DFT results

crystal & system & theory & remark & lowest-energy removal cost among the sites examined, any ligands taken off the surface [eV] \\
\hline
hydroxylated MgO(111), with 13.1 bridging OH per nm², after replacing 3.3 OH per nm² by Br & removal of one surface atom as MgBr2(g), 0.92 nm² cell & r2SCAN+rVV10 & not checked against measurements; an upper bound & 5.54 \\
initially bare InP(110), after adsorbing 4.1 O per nm² & removal of one surface atom as InO(g), 1.47 nm² cell & rev-vdW-DF2//r2SCAN+rVV10 & not checked against measurements; a rebuilt layer, which a real surface needn't reach; an upper bound & 5.45 \\
initially unpassivated rhodium (111) surface with fluorine adsorbed to an areal density of 24.1 atoms/nm² & removal of one surface atom as RhF(g), 0.75 nm² supercell & rev-vdW-DF2//r2SCAN+rVV10 & not checked against measurements; a rebuilt layer, which a real surface needn't reach; an upper bound; its electronic state is in doubt; r2SCAN+rVV10's magnetism here may be an artefact & 5.71 \\
HCl/a-InGaZnO₄ (coverage 12.0 nm⁻², clean starting surface) & removal of one surface atom as ZnCl2(g), 1.16 nm² supercell & RPBE//r2SCAN+rVV10 & not checked against measurements; a rebuilt layer, which a real surface needn't reach; an upper bound; one patch of a glass that a learned potential made & 1.05 \\
14.9 F/nm² adsorbed on the initially bare 4H-SiC (112̄0) surface & removal of one surface atom as SiF4(g), 1.07 nm² supercell & HSE06//r2SCAN+rVV10 & not checked against measurements; a rebuilt layer, which a real surface needn't reach; an upper bound & 1.17 \\
initially bare α-MoO3(010), after adsorbing 10.8 HCl per nm² & removal of one surface atom as H2O(g), 1.29 nm² cell & HSE06//r2SCAN+rVV10 & not checked against measurements; a rebuilt layer, which a real surface needn't reach; an upper bound; the slab may be too thin & 0.40 \\
initially bare Ge(100), with buckled dimers (p(2×2)), after adsorbing 4.7 I per nm² & removal of one surface atom as GeI(g), 1.28 nm² cell & rev-vdW-DF2//r2SCAN+rVV10 & not checked against measurements; an upper bound & 3.59 \\
rearranged form of bare monoclinic ZrO2(001), after replacing 5.6 O per nm² by 2 Cl each & removal of one surface atom as ZrCl4(g), 1.07 nm² cell & rev-vdW-DF2//r2SCAN+rVV10 & not checked against measurements; a rebuilt layer, which a real surface needn't reach; an upper bound & 2.58 \\
initially bare GaAs(110), after adsorbing 17.7 F per nm² & removal of one surface atom as GaF3(g), 1.35 nm² cell & RPBE//r2SCAN+rVV10 & not checked against measurements; a rebuilt layer, which a real surface needn't reach; an upper bound & 1.60 \\
initially bare Si(111), with adatoms and rest atoms (2×2), after adsorbing 3.9 Cl per nm² & removal of one surface atom as SiCl2(g), 1.53 nm² cell & r2SCAN+rVV10 & not checked against measurements; an upper bound & 4.12 \\
rearranged form of hydroxylated tetragonal SrTiO3(001), SrO-ended, with OH that bridge two Sr and lattice OH, after replacing 1.7 OH per nm² by F & removal of one surface atom as SrF2(g), 1.21 nm² cell & RPBE//r2SCAN+rVV10 & not checked against measurements; an upper bound & 3.11 \\
hydroxylated (111) surface of bixbyite Y₂O₃ with 3.1 bridging OH groups per nm², following adsorption of 0.5 HCl per nm² & removal of one surface atom as H2O(g), 1.94 nm² supercell & RPBE//r2SCAN+rVV10 & not checked against measurements; an upper bound & 1.61 \\